DFT results

We ran RPBE on rescaled PBEsol geometries on the I adatom on the (0001) surface of Ru (space group P6_3/mmc) (close-packed A step with fourfold microfacet, stepped (01-19) without reconstruction (A and B steps alternate, average terrace width 10.5 Å), I* in a terrace-center hcp hollow, 3-fold coordinated by terrace Ru, 8.1 Å of step per I*) (remark: not checked against measurements) and found that its energy relative to the most stable terrace site is 0.07 eV.
When the B adatom on the (111) surface of Cu (space group Fm-3m) (hcp-hollow B, 3-fold coordinated by terrace Cu in the middle of a terrace 12.4 Å across, non-reconstructed (557) slab with close-packed A-type edges (square microfacets), 7.6 Å of step per B atom) is calculated with DFT-PBEsol (remark: not checked against measurements), the energy relative to the most stable terrace site is 0.01 eV.